* LiTlCl<sub>4</sub> (#82): r²SCAN+rVV10, under hydrostatic pressure bulk modulus K under hydrostatic loading 13 GPa
* LiCuZrS3 (Cm): r²SCAN+rVV10 (remark: without LO-TO splitting) top zone-centre optical mode 492 cm⁻¹
* Lu₂AgCuTe₄ (P2/m): r²SCAN+rVV10 total magnetic moment per atom 0.00 μB per atom
* KLiSe<sub>3</sub> (#36): HSE06 calculated minimum direct band gap 0.86 eV
* RaIrSb (#198): anisotropic Eliashberg theory in PBEsol superconducting transition temperature from anisotropic Eliashberg theory 0.0 K
* HfBeZn (#187): r2SCAN total magnetic moment per atom 0.00 μB per atom
* potassium trichlorogermanate (#161): r²SCAN+rVV10 ΔH<sub>f</sub> -1.51 eV atom⁻¹
* tetragonal plumbous oxide: an optimally tuned hybrid (PBE-based, with a spin-orbit correction) calculated direct–fundamental bandgap difference (optimally tuned hybrid functional) 1.33 eV